Computed values

Compound  Space group  System  Functional  VBM depth below vacuum [eV]  experiment
h-MgO(11-20) surface  P6<sub>3</sub>/mmc  7.0 Å slab  PBE  5.32  MgO (Fm-3m): ionisation energy = 6.7 eV (MIES)